Task: estimate the vdW-DF-C09 result for tetragonal AgAuTi6 in P4/mmm, No. 123 (P4/mmm atomic arrangement with 33% mixed pairs).
Answer: electronic DOS in a window of about ±0.4 eV centered on the Fermi energy 1.563 states/eV per atom

Q: What does SCAN give for Re4Se3Te5 in Pm (remark: doubtful: it includes the strain energy of another functional's geometry)?
A: The heat of formation is -0.03 eV/atom.

Task: estimate the rev-vdW-DF2 result for Sb4NI in P3m1.
Answer: electronic DOS in a window of about ±0.4 eV centered on the Fermi energy 0.395 states/eV per atom

Q: What does SevenNet-l3i5 (machine-learned potential) give for LaPd2As2 in I4/mmm?
A: The mean atomic volume is 20.0 A^3/atom.

Q: What does r²SCAN give for a sheet of WMoS3Se (-1.6% uniaxial strain in its plane, at right angles to a shortest lattice vector)?
A: The reciprocal of the direction-averaged inverse hole effective mass is 0.493 m₀, the elastic strain energy is 3.396 meV/atom and the uniaxial membrane stress (negative in compression) is -2.216 N/m.

Q: What does WC give for an atomically thin sheet of HfO3Sn?
A: The ionization potential (IP) is 5.49 eV.

Task: estimate the PBEsol result for tetragonal BaCaO4Ru in I4mm, No. 107 (biaxial ε_∥ = -1%, (001) plane).
Answer: strain component in the direction normal to (001) 0.655 %

Task: estimate the PBEsol result for HfZr3Se8 in C2/m (+1.2% uniaxial strain along [100]) (remark: doubtful: the gap is so narrow that the bands may be crossed or inverted).
Answer: theoretical E_g 0.08 eV

Q: What does PBEsol give for HfZrN2 in P4/mmm?
A: The electronic DOS in a window of about ±0.2 eV centered on the Fermi energy is 0.299 states/eV per atom, the mean magnitude of the group velocity on the Fermi surface is 10.44 10⁵ m/s, the Hill shear modulus is 168.6 GPa, the Hill-averaged Young's modulus is 421.2 GPa, the C11 is 501.0 GPa and the C12 is 237.3 GPa.

Task: estimate the PBEsol result for monoclinic NbO5Ta in P2/m, No. 10 (biaxial ε_∥ = +0.75%, (001) plane).
Answer: theoretical E_g 2.37 eV

Task: estimate the PBEsol result for rhombohedral CdMgSSe in R3m, No. 160.
Answer: mean atomic volume 19.9 A^3/atom

Task: estimate the PET-OMAD-S (machine-learned potential) result for SiGe in P3m1 (+1.6% biaxial strain in the (0001) plane).
Answer: mean atomic volume 21.8 A^3/atom

Q: What does PBE give for tetragonal Ba2BiO6V in P4/mmm, No. 123?
A: The mean atomic volume is 15.2 A^3/atom.

Q: What does HSE06@PBE give for hexagonal Al3N8Ta3 in P-6, No. 174 (pressurized to 15 GPa)?
A: The theoretical E_g is 2.02 eV.

Task: estimate the PBE+U result for triclinic Fe3O6Se in P-1, No. 2.
Answer: highest spin magnetic moment among all atomic sites 3.740 μB

Q: What does PBE give for ScCo2 in Fd-3m?
A: The magnetic moment is 0.58 μ_B/atom.